gas-phase dissociative electron attachment e⁻ + SeMe(NHMe) → Se(NHMe) + CH3⁻ by r2SCAN-D4//ωB97X-D3(BJ) (remark: not checked against measurements) => reaction threshold energy from thermochemistry at 0 K 2.16 eV
dissociative electron attachment to gas-phase CH₃CHF forming CH₃⁻ and CHF, parent molecule: 1-fluoroethyl radical by B2GP-PLYP-D3(BJ)//ωB97X-D3(BJ) (remark: not checked against measurements) => reaction threshold energy from thermochemistry at 0 K 3.88 eV
the gas-phase ion-pair formation e⁻ + HfCpF → HfCp⁺ + F⁻ + e⁻ by PBE0-D3(BJ)//ωB97X-D3(BJ) (remark: not checked against measurements; a ground state's spin is unsure) => reaction threshold energy from thermochemistry at 0 K 9.51 eV
gas-phase electron-impact dissociative ionization AlClI + e⁻ → Cl⁺ + AlI + 2e⁻ by CCSD(T)//ωB97X-D3(BJ) (remark: not checked against measurements) => reaction threshold energy from thermochemistry at 0 K 15.94 eV
gas-phase dissociative ionization e⁻ + Htfac → CF3C(OH)CHCO + CH3⁺ + 2 e⁻, parent molecule: trifluoroacetylacetone (enol) by r2SCAN-D4//ωB97X-D3(BJ) => reaction threshold energy from thermochemistry at 0 K 13.77 eV
gas-phase ion-pair formation e⁻ + AsHEt → AsH⁻ + C2H5⁺ + e⁻ by PBE0-D3(BJ)//ωB97X-D3(BJ) (remark: not checked against measurements) => reaction threshold energy from thermochemistry at 0 K 9.51 eV
Ti⁻ + SH channel in DEA to Ti(SH) in the gas phase by ωB97M-V//ωB97X-D3(BJ) (remark: not checked against measurements) => reaction threshold energy from thermochemistry at 0 K 3.02 eV
gas-phase dissociative ionization e⁻ + InH3(OMe2) → InH3 + Me2O⁺ + 2 e⁻ by CCSD(T)//ωB97X-D3(BJ) (remark: not checked against measurements) => reaction threshold energy from thermochemistry at 0 K 10.54 eV
gas-phase dissociative electron attachment e⁻ + P(vinyl)2 → P(vinyl)⁻ (rearranged) + C2H3 by ωB97M-V//ωB97X-D3(BJ) (remark: not checked against measurements) => reaction threshold energy from thermochemistry at 0 K 2.49 eV
gas-phase dissociative ionization e⁻ + AlMe2F → AlMe2 + F⁺ + 2 e⁻ by CCSD(T)//ωB97X-D3(BJ) (remark: not checked against measurements) => reaction threshold energy from thermochemistry at 0 K 24.29 eV
dissociative ionization of gas-phase SbFCl by electron impact to give SbF⁺ + Cl + 2e⁻ by r2SCAN-D4//ωB97X-D3(BJ) (remark: not checked against measurements) => reaction threshold energy from thermochemistry at 0 K 12.13 eV
gas-phase dissociative electron attachment e⁻ + MgH(NEtMe) → MgH + NEtMe⁻ by PBE0-D3(BJ)//ωB97X-D3(BJ) (remark: not checked against measurements) => reaction threshold energy from thermochemistry at 0 K 2.27 eV
gas-phase dissociative ionization e⁻ + AlH3(thf) → AlH3⁺ + THF + 2 e⁻, thf: tetrahydrofuran by PBE0-D3(BJ)//ωB97X-D3(BJ) (remark: not checked against measurements) => reaction threshold energy from thermochemistry at 0 K 11.26 eV
gas-phase ion-pair formation e⁻ + Hnacnac → CH3NHC(CH2)CHC(CH3)NCH3⁺ (rearranged) + H⁻ + e⁻, parent molecule: N,N'-dimethyl-2,4-pentanediimine (enamine) by PBE0-D3(BJ)//ωB97X-D3(BJ) (remark: not checked against measurements) => reaction threshold energy from thermochemistry at 0 K 9.70 eV
gas-phase dissociative electron attachment e⁻ + PH(OMe) → P(OMe) + H⁻ by r2SCAN-D4//ωB97X-D3(BJ) (remark: not checked against measurements) => reaction threshold energy from thermochemistry at 0 K 2.39 eV
gas-phase dissociative ionization e⁻ + ZnMeI → ZnI + CH3⁺ + 2 e⁻ by B2GP-PLYP-D3(BJ)//ωB97X-D3(BJ) (remark: not checked against measurements) => reaction threshold energy from thermochemistry at 0 K 12.75 eV
RuH₂⁻ + CO channel of dissociative attachment to RuH₂(CO) in the gas phase by r2SCAN-D4//ωB97X-D3(BJ) (remark: not checked against measurements) => reaction threshold energy from thermochemistry at 0 K 1.98 eV
dissociative ionization of gas-phase BiOF by electron impact to give BiF⁺ + O + 2e⁻ by ωB97M-V//ωB97X-D3(BJ) (remark: not checked against measurements) => reaction threshold energy from thermochemistry at 0 K 11.81 eV
gas-phase dissociative ionization e⁻ + WF5(NEt2) → WF5⁺ + NEt2 + 2 e⁻ by ωB97M-V//ωB97X-D3(BJ) (remark: not checked against measurements) => reaction threshold energy from thermochemistry at 0 K 12.15 eV
the gas-phase dissociative electron attachment e⁻ + GaF2Cl → GaFCl + F⁻ by r2SCAN-D4//ωB97X-D3(BJ) (remark: not checked against measurements) => reaction threshold energy from thermochemistry at 0 K 1.79 eV
the gas-phase dissociative ionization e⁻ + AlMe(OSiH3) → Al(OSiH3) + CH3⁺ + 2 e⁻ by PBE0-D3(BJ)//ωB97X-D3(BJ) (remark: not checked against measurements) => reaction threshold energy from thermochemistry at 0 K 11.47 eV
the gas-phase dissociative ionization e⁻ + PtO(OH)2 → Pt(OH)2⁺ + O + 2 e⁻ by ωB97M-V//ωB97X-D3(BJ) (remark: not checked against measurements; a ground state's spin is unsure) => reaction threshold energy from thermochemistry at 0 K 12.45 eV
gas-phase dissociative ionization e⁻ + Rh(acac)2 → Rh(acac)⁺ + acac + 2 e⁻, acac: acetylacetonato by r2SCAN-D4//ωB97X-D3(BJ) (remark: not checked against measurements) => reaction threshold energy from thermochemistry at 0 K 10.96 eV
dissociative electron capture by gaseous ClCO to give CO + Cl⁻ by ωB97M-V//ωB97X-D3(BJ) (remark: not checked against measurements) => reaction threshold energy from thermochemistry at 0 K -3.29 eV